When Na2PdF5 (C2/m, no. 12) is calculated with DFT-HSE06, the theoretical band gap is 2.97 eV.
We ran r2SCAN+U on AgCdMnCl6 (P-31c) and found that its theoretical band gap is 0.00 eV.
When La6PtS5 (C2/m, no. 12) is calculated with r2SCAN+rVV10, the resistivity times mean free path along worst axis is 51.7 ×10⁻¹⁶ Ω m².
When K3Ag3CdBr8 (R-3m, no. 166) is calculated with r2SCAN+rVV10, the mean Bader basin volume (K) is 21.3 Å³, the mean Bader basin volume (Ag) is 20.6 Å³, the mean Bader basin volume (Cd) is 17.4 Å³ and the mean Bader basin volume (Br) is 36.4 Å³.